Simulation summary

Within r2SCAN+SOC, AgLa6Mg5 (space group #65) is found to have a density of states within about 0.4 eV of the Fermi level of 0.996 states/eV per atom.
Within N12, AlIr2Pt3 (space group #65) is found to have a density of states within about 0.4 eV of the Fermi level of 1.040 states/eV per atom.